Simulation summary

We ran the study of adsorption in HSE06+D4 (starting from r2SCAN+rVV10's structures) on the (0001) surface of PrOs2 (P63/mmc) and found that its adsorption energy of N by HSE06+D4 is -1.46 eV.